Computed values

HISS gives a V_N–Cl pair near the Si3N4/Al0.25Ga0.75N heterointerface on the polar faces (1.2 Å into amorphous Si3N4 from interface 1 (metal-polar Al0.25Ga0.75N(0001)/Si3N4)) (remark: one site in one model; shallow levels aren't counted; includes a wider rearrangement of the stack) a stable charge state at the VBM of Al0.25Ga0.75N of 2 e and a stable defect charge state at EF = EC of Al0.25Ga0.75N of 0.00 e.
DFT (r2SCAN) gives interstitial H near the interface of SiO2 with Al0.25Ga0.75N of either polarity (2.4 Å into the amorphous SiO2 from interface 1, the metal face, (0001), of Al0.25Ga0.75N against SiO2, bonded to 1 O at charge +1, bonded to 1 Al + 1 Si at charge -1) (remark: one site in one model; shallow levels aren't counted; its depth differs with its charge) a stable charge state at the VBM of Al0.25Ga0.75N of 1 e and a stable defect charge state at EF = EC of Al0.25Ga0.75N of -1 e.